TiN (titanium mononitride), using the ScN cell parameters by PBE+rVV10L => density of states N(E) averaged over approximately E_F ± 0.2 eV 0.558 states/eV per atom, mean magnitude of the group velocity on the Fermi surface 5.666 10⁵ m/s, Voigt–Reuss–Hill shear modulus 105.4 GPa, aggregate Young's modulus Y (VRH) 243.7 GPa, elastic stiffness coefficient c11 218.9 GPa, elastic stiffness coefficient c12 67.46 GPa; vs expt.: unstrained TiN (Fm-3m): Young's modulus = 440 GPa; unstrained TiN (cubic, Fm-3m): shear modulus = 192 GPa, C11 = 631 GPa, C12 = 171 GPa
Sb [Pm-3m] by rSCAN => theoretical energy band gap 0.00 eV; vs expt.: Sb (amorphous): band gap = 0.1 eV
AlGaCaTe4 [I222] by DFT (LDA) => electron effective mass 0.20 m_0
ordered In0.5Ga0.5P0.5As0.5 [R3m], +0.75% [11-20] uniaxial strain by MACE-MPA-0 (machine-learned potential) => volume 25.3 Å³/atom
Ga5BAsSb5 [Pmm2] by PET-OMat-S (machine-learned potential) (remark: without LO-TO splitting) => ω_max(Γ) 467 cm⁻¹
GaBAsSb [R3m] by PET-OMAD-S (machine-learned potential) => volume 20.2 Å³/atom
Ni2FeK3F9 [P63/mmc] by PBE+U => cell parameter a 5.894 angstrom, unit cell dimension c 14.38 angstrom
ordered InTe0.5Se0.5, freestanding sheet, +2% in-plane biaxial strain by DFT (LDA) => electron effective mass 0.37 m_0
ordered Mg0.25Zn0.75O [Amm2] by DFT-PBE (remark: doubtful) => ε(0) 8.6
Nb2TaZrN4 [P-6m2] by AM05 => density of states N(E) averaged over approximately E_F ± 0.2 eV 0.223 states/eV per atom
Bi2SnSe4, freestanding sheet by DFT-PBE (remark: doubtful) => valence band maximum below the vacuum level 5.59 eV
cubic RbCdF3 [Pm-3m] by DFT-PBEsol => volume 17.3 Å³/atom